| crystal | functional | energy from the start [eV] |
|---|---|---|
| Si: the Si(001) surface with 3 Cl, 1 P and 1 Si added, structure 480666 | PBEsol | -0.32 |